Compound	Space group	Method	Shallow-donor binding energy in the hydrogenic effective-mass approximation [meV]	Orbit radius of a donor electron in the hydrogenic model [Å]	Static relative permittivity ε_r screening a point charge
monoclinic KSbS2	#15	PBEsol	66.7	8.8	12.2